Calculated properties

When Ba(IO3)2·H2O (space group C2/c) is calculated with HSE06+D3, the calculated band gap is 5.2 eV.
In experiments on SnSe2 (P-3m1), the band gap is 1.0 eV. When 1T-tin diselenide is calculated with PBE0, the calculated band gap is 2.1 eV.
As measured, CuCl (F-43m) has a band gap of 3.3 eV. When zinc-blende CuCl (space group F-43m) is calculated with r²SCAN, the calculated band gap is 0.9 eV.
We ran mTASK on AlV4S8 (space group F-43m) (on the r2SCAN structure) and found that its calculated band gap is 0.0 eV.